At the r2SCAN, Reuss's bound at 300 K level, chalcopyrite CdSiAs2 shows a r2SCAN-calculated K_Reuss at 300 K of 66.4 GPa. At the r2SCAN, of the electrons alone, at long wavelengths level, BiTeO4 [#9] shows a birefringence magnitude of 0.163 and a refractive index n of 2.310. According to r²SCAN, Zr5Al3N [#193] has a cell volume per atom of 18.4 Å^3/atom. According to r²SCAN, the (011) surface of Ag2CdZn3Ga2S8 [P1] has a specific surface energy of 0.37 J m⁻². At the G0W0@r2SCAN level, Mg2RuH6 [#225] (start: r²SCAN) shows a minimum direct G0W0 band gap (r2SCAN starting point) of 4.76 eV and a smallest vertical gap minus band gap by single-shot GW on r2SCAN orbitals of 0.00 eV. According to r²SCAN, CuAl2-type Fe2B has an enthalpy of formation of -0.24 eV per atom. Experiment gives Fe2B (I4/mcm) a formation enthalpy of -71 kJ/mol. At the r²SCAN level, Zr3S [#86] shows a volumetric mass density of 6.57 g/cm3, an energy relative to competing phases of 37 meV per atom, a cohesive energy of the solid of 5.90 eV per atom and an electronic density of states at the Fermi level N(EF) of 0.64 per eV per atom. According to spin-polarised G0W0@r2SCAN, orthorhombic CrVO4 [Cmcm] (start: r²SCAN) has an E(lowest empty d) − E_CBM (G0W0, r2SCAN starting point) of 0.00 eV. According to r²SCAN, Cs2SnTe2Se [C2/m] has an optical dielectric constant calculated with r2SCAN of 4.47. According to r²SCAN, a Ti5Si4(110) slab [#92] has an electron work function of 4.59 eV. According to perturbation theory (r2SCAN), MgBeSe2 [#122] has an optical dielectric constant (AMSET input) of 4.9. According to r²SCAN, DyV2Fe10 [#71] (remark: 4f levels left out) has a calculated E_gap of 0.00 eV. According to Boltzmann equation in the hybrid HSE06, rocksalt MgS (temperature: 300) has a mean phonon thermal conductivity at 300 K from Boltzmann transport with the HSE06 hybrid functional of 15.70 W/m·K, a smallest eigenvalue of κ_lat (HSE06, phonon BTE, T = 300 K) of 15.70 W/m·K, a lattice thermal conductivity anisotropy ratio κ_max/κ_min at 300 K (BTE, HSE06) of 1.00, a mean frequency-normalised phonon linewidth at 300 K from HSE06 Boltzmann transport of 1.48 % and an off-diagonal share of the lattice thermal conductivity at 300 K in an HSE06 BTE calculation of 1.33 %. At the r²SCAN level, an YSc2O4(001) slab [#6] shows a specific surface energy of 1.12 J m⁻². At the r²SCAN level, Cs2MnS2 [#72] shows a volumetric mass density of 3.88 g/cm3, an energy relative to competing phases of -41 meV per atom and a cohesive energy of the solid of 3.44 eV per atom. At the r²SCAN level, CaTh4Bi5 [#71] shows a total magnetic moment per atom of 0.00 μB/atom.